First-principles data

Within transition-state theory on optB88-vdW//r²SCAN+rVV10, tetrakis(dimethylamido)hafnium adsorbed on a full inhibitor layer of butanethiol (bound by BuSH → C4H9S* + H*; 4.4 per nm²) on bare NiSi(010), in the setting Pnma, whose b is the shortest axis (1.13 nm² cell) (remark: not checked against measurements; crowded by its periodic images; the slab has a lower form; with estimated vibrations) is found to have an activation energy of non-dissociative desorption at 250 °C (Arrhenius) of 0.93 eV, a decadic logarithm of the molecular desorption rate constant in s⁻¹ at 150 °C of 8.0, a decadic logarithm of the molecular desorption rate constant in s⁻¹ at 250 °C of 10.2 and a decadic logarithm of the molecular desorption rate constant in s⁻¹ at 350 °C of 11.6.